Computed values

r2SCAN run on Ti-Zn-Al compound Ti2ZnAl (space group P4/mmm, #123) finished: bulk modulus = 113 GPa
r2SCAN run on uranium plutonium nitride UPuN2 (space group R-3m, #166) finished: mean Bader charge (U) = 1.96 e, mean Bader charge (Pu) = 1.48 e, mean Bader charge (N) = -1.72 e